Al2InY2 (space group Cmmm) by r²SCAN => mean net atomic charge of Y from Bader analysis 1.40 e, mean net atomic charge of In from Bader analysis -1.22 e, mean net atomic charge of Al from Bader analysis -0.78 e
ZrFe2P2 (space group P-3m1) by r²SCAN => reflectivity at 450 nm 44 %, reflectivity at 550 nm 44 %, reflectivity at 633 nm 47 %, reflectivity at 650 nm 48 %